First-principles data

Within r2SCAN, CaBe2Ge2-type LaNi2As2 is found to have a % change in a per 1% change in cell volume of 0.34 and an axial strain εc (%) at a volume strain of 1% of 0.32.
Sr2WN3 in P-1 (evaluated at temperature T = 600 K) was studied in r2SCAN, where its lattice thermal conductivity along the a axis within a single 100 nm grain equals 1.3 W/mK, its lattice thermal conductivity along the b axis within a single 100 nm grain equals 1.5 W/mK and its c-axis κph within one 100 nm crystallite equals 1.6 W/mK.
Within r²SCAN+rVV10, BaIn2Te2S2 in Cccm is found to have a dNN(In–S) of 2.48 Å, a dNN(In–Te) of 2.80 Å and a dNN(Ba–S) of 3.41 Å.
Ba2MgC6O6N6 in R-3 was studied in r2SCAN, where its Ba phonon band center equals 98 cm⁻¹, its Mg phonon band center equals 290 cm⁻¹, its C phonon band center equals 986 cm⁻¹, its O phonon band center equals 517 cm⁻¹ and its N phonon band center equals 716 cm⁻¹.
Within r2SCAN, SrAuF4 in I4/mcm (evaluated at temperature T = 300 K) is found to have a size of cubic forces relative to harmonic forces in per cent for classical thermal motion of 24, a percentage of the inverse lifetime of heat-carrying phonons due to four-phonon collisions of 10 and a percentage contribution of tunneling to thermal conductivity of 7.
Within r²SCAN+U, CaNiPd3O8 in R-3m (at 600 K) is found to have a median vg of heat-carrying phonons along the direction of lowest κ of 1.8 km s⁻¹ and a median relaxation time of heat-carrying phonons along the lowest-κ direction of 12 ps.
Within HSE06 with spin–orbit coupling, n-type carriers in two-layer pseudowollastonite (calcium metasilicate) is found to have a highest power factor normalised by the relaxation time at room temperature of 2.9 ×10¹⁰ W/(m K² s), a highest power factor normalised by the relaxation time at 600 K of 7.9 ×10¹⁰ W/(m K² s) and a highest power factor normalised by the relaxation time at 900 K of 14 ×10¹⁰ W/(m K² s).
Within HSE06 with spin–orbit coupling, ScIrGe in Pnma is found to have an intrinsic electrical conductivity divided by the relaxation time at room temperature of 11 ×10¹⁸ per Ω m s, an intrinsic electrical conductivity divided by the relaxation time at 600 K of 17 ×10¹⁸ per Ω m s and an intrinsic electrical conductivity divided by the relaxation time at 900 K of 24 ×10¹⁸ per Ω m s.
N-type carriers in AcBr3 (actinium bromide) in P63/m was studied in r²SCAN with spin–orbit coupling, where its 600 K Seebeck coefficient when doped to 1e+18 carriers per cubic centimeter equals -550 μV K⁻¹, its 600 K Seebeck coefficient when doped to 1e+19 carriers per cubic centimeter equals -353 μV K⁻¹, its 600 K Seebeck coefficient when doped to 1e+20 carriers per cubic centimeter equals -169 μV K⁻¹ and its 600 K Seebeck coefficient when doped to 1e+21 carriers per cubic centimeter equals -52 μV K⁻¹.
CeVO4 (cerium vanadate) in I41/amd (evaluated at temperature T = 300 K) was studied in r²SCAN+U, where its phonon frequency below which 50% of the heat is carried for a grain size of 100 nm equals 72 cm⁻¹ and its phonon frequency below which 90% of the heat is carried for a grain size of 100 nm equals 233 cm⁻¹.
Within r²SCAN with spin–orbit coupling, MgAs4 in P41212 (remark: The undoped crystal's own electrons and holes change the coefficient by 10 μV/K or more up to 10¹⁸ per cm³ at 900 K, and the second set's often at heavier doping and lower temperature too. Those values hang on the gap, and on giving electrons and holes the same relaxation time. r2SCAN usually makes a gap too narrow. HSE06 gives these bands a gap of 1.45 eV) is found to have an intrinsic a-axis conductivity per unit relaxation time (σa/τ) at T = 600 K of 0.00015 ×10¹⁸ per Ω m s, an intrinsic a-axis conductivity per unit relaxation time (σa/τ) at T = 900 K of 0.012 ×10¹⁸ per Ω m s, a relaxation-time-normalized electrical conductivity of the undoped crystal parallel to the c axis at 600 K of 0.00013 ×10¹⁸ per Ω m s and a relaxation-time-normalized electrical conductivity of the undoped crystal parallel to the c axis at 900 K of 0.0083 ×10¹⁸ per Ω m s.
Within HSE06 with spin–orbit coupling, n-type carriers in SrCaMgAsP in Cmc21 is found to have a 900 K Seebeck coefficient when doped to 1e+18 carriers per cubic centimeter of -546 μV K⁻¹, a 900 K Seebeck coefficient when doped to 1e+19 carriers per cubic centimeter of -350 μV K⁻¹, a 900 K Seebeck coefficient when doped to 1e+20 carriers per cubic centimeter of -171 μV K⁻¹ and a 900 K Seebeck coefficient when doped to 1e+21 carriers per cubic centimeter of -76 μV K⁻¹.
Within HSE06 with spin–orbit coupling, positive charge carriers (holes) in ZnMo2O7 in P21 is found to have a 900 K Seebeck coefficient when doped to 1e+18 carriers per cubic centimeter of 842 μV K⁻¹, a 900 K Seebeck coefficient when doped to 1e+19 carriers per cubic centimeter of 643 μV K⁻¹, a 900 K Seebeck coefficient when doped to 1e+20 carriers per cubic centimeter of 445 μV K⁻¹ and a 900 K Seebeck coefficient when doped to 1e+21 carriers per cubic centimeter of 248 μV K⁻¹.
Within HSE06, electrons in Cs2KSmCl6 in Fm-3m is found to have a 900 K Seebeck coefficient when doped to 1e+18 carriers per cubic centimeter of -786 μV K⁻¹, a 900 K Seebeck coefficient when doped to 1e+19 carriers per cubic centimeter of -587 μV K⁻¹, a 900 K Seebeck coefficient when doped to 1e+20 carriers per cubic centimeter of -389 μV K⁻¹ and a 900 K Seebeck coefficient when doped to 1e+21 carriers per cubic centimeter of -194 μV K⁻¹.
Within r²SCAN with spin–orbit coupling, SrGaAlTe4 in P4/nbm (remark: The undoped crystal's own electrons and holes change the coefficient by 10 μV/K or more up to 10¹⁸ per cm³ at 900 K, and the second set's often at heavier doping and lower temperature too. Those values hang on the gap, and on giving electrons and holes the same relaxation time. r2SCAN usually makes a gap too narrow. HSE06 gives these bands a gap of 1.33 eV) is found to have an intrinsic thermopower at 600 K of -436 μV K⁻¹ and an intrinsic thermopower at 900 K of -327 μV K⁻¹.
Electrons in AgCuHgSiSe4 in I-4 was studied in r²SCAN with spin–orbit coupling (remark: The undoped crystal's own electrons and holes change the coefficient by 10 μV/K or more up to 10¹⁸ per cm³ at 600 K and up to 10¹⁹ at 900 K, and the second set's often at heavier doping and lower temperature too. Those values hang on the gap, and on giving electrons and holes the same relaxation time. r2SCAN usually makes a gap too narrow. HSE06 gives these bands a gap of 0.80 eV), where its (S²σ/τ)_max at room temperature subject to abs(S) ≥ 100 μV/K equals 0.80 ×10¹⁰ W/(m K² s) and its (S²σ/τ)_max at T = 600 K subject to abs(S) ≥ 100 μV/K equals 3.1 ×10¹⁰ W/(m K² s).
SrLaCoO4 in Cmcm was studied in r²SCAN+U, where its one-dimensional r.m.s. amplitude of vibration of strontium atoms at 298 K equals 0.068 Å, its one-dimensional r.m.s. amplitude of vibration of lanthanum atoms at 298 K equals 0.064 Å, its one-dimensional r.m.s. amplitude of vibration of cobalt atoms at 298 K equals 0.052 Å and its one-dimensional r.m.s. amplitude of vibration of oxygen atoms at 298 K equals 0.085 Å.
Tl2Hg3S4 in C2/c was studied in r²SCAN+rVV10, where its one-dimensional r.m.s. amplitude of vibration of thallium atoms at 298 K equals 0.166 Å, its one-dimensional r.m.s. amplitude of vibration of mercury atoms at 298 K equals 0.153 Å and its one-dimensional r.m.s. amplitude of vibration of sulfur atoms at 298 K equals 0.136 Å.
Within r²SCAN+U and HSE06, Ca5MnO6 in C2/m is found to have an ε_inf of 3.51, an ε_ionic of 13.9, a refractive index of 1.87, a refractive index anisotropy (Δn) of 0.008, a sub-bandgap reflectance of 0.092 and an electronic polarisability of 17.3 Å³ per formula unit.
Fe3Sb4O6F6 in R3m was studied in r²SCAN+U (remark: has imaginary modes; without LO-TO splitting), where its highest optical phonon frequency at Γ equals 728 cm⁻¹.
Ba4Cr2WMoO12 in R-3m was studied in r²SCAN+U, where its dNN(W–O) equals 1.93 Å, its dNN(Cr–O) equals 1.96 Å, its dNN(Mo–O) equals 2.05 Å and its dNN(Ba–O) equals 2.77 Å.
Within HSE06 with spin–orbit coupling, electrons in BaSrNb4O12 in P4/mmm is found to have a 300 K Seebeck coefficient when doped to 1e+18 carriers per cubic centimeter of -527 μV K⁻¹, a 300 K Seebeck coefficient when doped to 1e+19 carriers per cubic centimeter of -333 μV K⁻¹, a 300 K Seebeck coefficient when doped to 1e+20 carriers per cubic centimeter of -166 μV K⁻¹ and a 300 K Seebeck coefficient when doped to 1e+21 carriers per cubic centimeter of -59 μV K⁻¹.
Within r2SCAN, Ca2NiN2 in I4/mmm (evaluated at temperature T = 600 K) is found to have a frequency at 50% cumulative lattice thermal conductivity of 112 cm⁻¹ and a frequency at 90% cumulative lattice thermal conductivity of 229 cm⁻¹.
The inner-shell 1s electrons of O atoms in K2BaMnV2O8 in P-3m1 was studied in r²SCAN+U, where its BE relative to the VBM equals 528.79 eV.